We ran DFT-PBEsol on the band of the O-H stretch of hydrogen-bonded OH bonded to two Hf (one mode per cell) at the reacting site after the step O-H* + SiH3(NSi2H6) → O-SiH3* + disilazane on hydroxylated (-111) surface of monoclinic HfO2 with 2.3 terminal OH/nm² and 2.3 bridging OH/nm² (lateral cell size 1.3 nm²) (remark: such values missed their lab check in r2SCAN+rVV10; the product may have lower forms) and found that its harmonic vibrational frequency is 2793 cm-1.
When a loss peak (mostly the O-H stretch of hydrogen-bonded OH bonded to Si) in the infrared difference spectrum (after less before, reacting groups only, field normal to the surface, 20 cm-1 line width) of the step O-H* + (O)2MoCl3* → (O)3MoCl2* + HCl (earlier: MoCl5 binds at O-H and loses Cl as HCl, then the grafted group loses Cl as HCl to another O-H) on amorphous SiO2 with 4.1 OH/nm² (lateral cell size 1.5 nm²) is calculated with r2SCAN+rVV10 (remark: such values missed their lab check in r2SCAN+rVV10; one small patch, and a learned potential made the glass; noisy force constants; the product may have lower forms), the harmonic vibrational frequency is 3620 cm-1.
We ran HSE06 at r2SCAN's lattice on In on Ga's site next to Mg on Ga's site in wurtzite GaN in P63mc (charge -1, Cs symmetry, local vibrational mode: the highest of 3, in a phonon gap) (remark: its lab check passed, but had no case like this) and found that its harmonic frequency is 376 cm-1.
When the complex formed by substitutional B on the Si site and substitutional Mg on the Si site in 4H-silicon carbide in No. 186 (4H polytype, charge 0, C1 symmetry, local vibrational mode: the highest of 3, mostly of atoms other than the defect's B, in a phonon gap) is calculated with HSE06 at r2SCAN's lattice (remark: its lab check passed, but had no case like this; the ground state's spin is unsure), the harmonic frequency is 720 cm-1.